First-principles data

compound & symmetry & method & V/N [Å3/atom] \\
\hline
tetragonal CuLaOTe & P4/nmm & PBEsol & 19.6 \\